| crystal | symmetry | system | method | remark | result |
|---|---|---|---|---|---|
| Ca2Ge | P63/mmc | at 4 GPa | WC | - | mean density of states in a window of roughly ±0.2 eV centred on EF 0.083 states/eV per atom |
| fcc Cu | - | - | BLYP | - | mean density of states in a window of roughly ±0.2 eV centred on EF 0.308 states/eV per atom; mean Fermi velocity ⟨vF⟩ 11.02 10⁵ m/s |
| TiMoS3Se | P3m1 | - | r²SCAN+rVV10 | doubtful: the average over energy may be far from the value at the Fermi level itself, and can even change the other way | mean density of states in a window of roughly ±0.2 eV centred on EF 0.110 states/eV per atom |
| GaSe | P6_3/mmc | biaxial ε∥ = +1%, (11-20) plane | MS2 | - | mean density of states in a window of roughly ±0.2 eV centred on EF 0.298 states/eV per atom |
| Hf2NbTa2C5 | Imm2 | +2.25% shear deformation between [100] and [001] | PBE | doubtful: the k-mesh, or the interpolation on it, may be too coarse | mean density of states in a window of roughly ±0.2 eV centred on EF 0.308 states/eV per atom |
| Co3Pd3In2Bi2 | Pmm2 | biaxial ε∥ = +1%, (010) plane | PBEsol | - | mean density of states in a window of roughly ±0.2 eV centred on EF 0.785 states/eV per atom; spin polarisation in the vicinity of the Fermi level -27.46 %; maximum spin magnetic moment on a single atom 1.361 μ_B; strain-induced change in total energy 2.864 meV atom⁻¹; average in-plane stress (tensile positive) 2.547 GPa |
| Nb3RuN4 | P3m1 | - | PBE | - | mean density of states in a window of roughly ±0.2 eV centred on EF 0.427 states/eV per atom |
| Ru3Ir | Pmm2 | biaxial ε∥ = -0.75%, (010) plane | PBEsol | - | mean density of states in a window of roughly ±0.2 eV centred on EF 0.783 states/eV per atom; mean Fermi velocity ⟨vF⟩ 5.994 10⁵ m/s; strain-induced change in total energy 3.830 meV atom⁻¹; average in-plane stress (tensile positive) -6.059 GPa |
| ordered Cs0.5K0.5 | Pm-3m | - | LAK | - | mean density of states in a window of roughly ±0.2 eV centred on EF 0.900 states/eV per atom; mean Fermi velocity ⟨vF⟩ 4.714 10⁵ m/s |
| ZrPt2Se6 | P-3m1 | - | GFN1-xTB (tight binding) | doubtful: it relaxed to a cell whose proportions differ from the given one's by over 8% | mean density of states in a window of roughly ±0.2 eV centred on EF 0.401 states/eV per atom |
| A15 V3Sn | - | biaxial ε∥ = +1.5%, (001) plane | r2SCAN | - | mean density of states in a window of roughly ±0.2 eV centred on EF 1.255 states/eV per atom |
| AlBP2 | P-3m1 | - | PBE+D3(BJ) | - | mean density of states in a window of roughly ±0.2 eV centred on EF 0.315 states/eV per atom |